Calculated properties

1. ZnSnNb2O8 in C2/c, no. 15: DD-RSH-CAM with spin-orbit coupling calculated energy by which the lowest direct gap exceeds the band gap with the DD-RSH-CAM functional 0.08 eV
2. Sc2(CN2)3 in R-3c, no. 167: DD-RSH-CAM calculated energy by which the lowest direct gap exceeds the band gap with the DD-RSH-CAM functional 0.05 eV
3. CaHf(AsO4)2 in C2/m, no. 12: DD-RSH-CAM with spin-orbit coupling calculated energy by which the lowest direct gap exceeds the band gap with the DD-RSH-CAM functional 0.06 eV